HfNbMo2 [Fm-3m, No. 225] / DFT (r2SCAN) / intraband plasma frequency 7.95 eV / Fermi velocity vF (rms) 6.12 ×10⁵ m/s / product of resistivity and mean free path 5.22 ×10⁻¹⁶ Ω m²
Cs3Cr2SnCl9 [C2] / r2SCAN+U+rVV10 shifted to the HSE06 gap / calculated optical absorption onset relative to Eg 0.06 eV / photon energy hν at the 10 per micron onset of direct absorption 2.72 eV / direct optical absorption coefficient α at λ = 589 nm 0.00 per μm / maximum theoretical PV efficiency for a 0.5-micrometer-thick absorber (direct absorption only) 17.9 %
Ni6PdPt5 [Immm, No. 71] / DFT (r2SCAN) / E_form -0.1 eV atom⁻¹
Ca5Ga2Si [I4/mcm, No. 140] / DFT (r2SCAN) / average atomic basin volume of calcium from Bader analysis 17.1 Å3 / average atomic basin volume of gallium from Bader analysis 40.2 Å3 / average atomic basin volume of silicon from Bader analysis 58.9 Å3